initially bare GaN(10-10), after adsorbing 18.3 F per nm², 0.99 nm² cell; r2SCAN+rVV10 (remark: a rebuilt layer, which a real surface needn't reach; from a provisional projection); average ICOHP per intact Ga–N backbond prior to modification, for raised surface Ga coordinated to 4 added F: -7.83 eV; mean ICOHP after surface treatment for the intact gallium–nitrogen back bonds of a lifted surface Ga attached to 4 added F: -6.16 eV
β-Si3N4(0001) with 6.0 NH2 and 6.0 NH per nm², after adsorbing 2.7 HCl per nm², 1.50 nm² cell; r2SCAN+rVV10 (remark: from a provisional projection); baseline mean ICOHP per surviving Si–N back bond, prior to modification, surface Si that goes on to bond 1 added Cl: -8.21 eV; back-bond strength as mean ICOHP after modification, intact Si–N bonds of surface Si bonded to 1 added Cl: -8.16 eV
TiN(100) + 22.4 O/nm² (adsorbed on the bare surface), 0.71 nm² cell; r2SCAN+rVV10 (remark: a rebuilt layer, which a real surface needn't reach; from a provisional projection; the slab may be too thin); baseline mean ICOHP per surviving Ti–N back bond, prior to modification, surface Ti that goes on to bond 1 added O: -3.11 eV; back-bond strength as mean ICOHP after modification, intact Ti–N bonds of surface Ti bonded to 1 added O: -3.14 eV
AlN(10-10), with one F on each top Al and one H on each top N, after adsorbing 6.5 HF per nm², 0.93 nm² cell; r2SCAN+rVV10 (remark: a rebuilt layer, which a real surface needn't reach; from a provisional projection); average ICOHP per intact Al–N backbond prior to modification, for raised surface Al coordinated to 1 added F: -5.49 eV; mean ICOHP after surface treatment for the intact aluminum–nitrogen back bonds of a lifted surface Al attached to 1 added F: -4.03 eV